Crystal & System & Functional & Remark & Result \\
\hline
bare Ru(0001) & inhibitor layer of benzaldehyde (bound by benzaldehyde → C7H5O* + ½ H2), 1.57 nm² cell, 0.6 molecules per nm² & r2SCAN+rVV10 & - & ⟨d(O–Ru)⟩ for bonds to the surface 2.10 Å; ⟨d(C–Ru)⟩ for bonds to the surface 2.27 Å; mean Bader (QTAIM) charge of a molecule's largest adsorbed fragment -0.90 e; change in surface dipole moment per simulation cell from the uninhibited surface (positive when its positive end faces outward) 0.42 e Å \\
disordered RuO2 layer on Ru(0001), with 3.8 OH per nm² (a model of ruthenium's native oxide) & full inhibitor layer of acetylacetone (enol) (bound by Hacac + OH* → C5H7O2* + H2O), 1.57 nm² cell, 2.5 molecules per nm² & r2SCAN+rVV10 & one patch of a glass that a learned potential made; sensitive to the site & ⟨d(O–Ru)⟩ for bonds to the surface 2.07 Å; mean Bader (QTAIM) charge of a molecule's largest adsorbed fragment -0.52 e; change in surface dipole moment per simulation cell from the uninhibited surface (positive when its positive end faces outward) 1.39 e Å \\